Relaxed structures from a DFT study of the aqueous cleavage of the Si-C bond of Si(OH)F2-CH3 (a cluster model of a low-k organosilicate) by HF; 3 further explicit waters

They can include metastable forms and fragments. Learned potentials proposed many of the starting structures.

The products' complex (1 C, 3 F, 11 H, 4 O and 1 Si atoms, singlet), relaxed in B3LYP-D4 in a continuum of water:
20
pbc="F F F"
O -0.378 -0.519 -1.52
Si 0.7 -1.636 -1.81
F 0.549 -2.87 -0.821
F 0.56 -2.254 -3.27
C 1.448 -0.33 1.583
F 2.201 -1.128 -1.692
O -0.014 1.936 -1.139
O -2.244 -0.535 0.635
O -1.418 2.041 1.158
H -0.18 0.5 -1.392
H 0.441 -0.761 1.49
H 2.201 -1.11 1.401
H 1.578 0.077 2.596
H -1.768 1.119 1.075
H 0.922 2.143 -0.988
H -0.464 2.07 -0.259
H -1.681 -0.654 -0.157
H -3.154 -0.598 0.307
H 1.568 0.477 0.846
H -0.867 2.033 1.955
